DFT results

[r2SCAN meta-GGA] La2 Ni3 Pt1 Sn4 (P-4m2, tetragonal): abs. cross section per particle volume (small sphere in water, 400–700 nm) = 20 μm²/μm³, abs. cross section per particle volume (small sphere in water, 700–1350 nm) = 7.7 μm²/μm³